Simulation summary

Q: What does rev-vdW-DF2 give for Cl$_{2}$ adsorbate on the clean (100) surface of copper (coverage 0.99 per nm², reacted: split into 2 × Cl (on Cu), 1 Cl-Cl bond opened)?
A: The shortest bond from adsorbate Cl to surface Cu is 2.48 Å.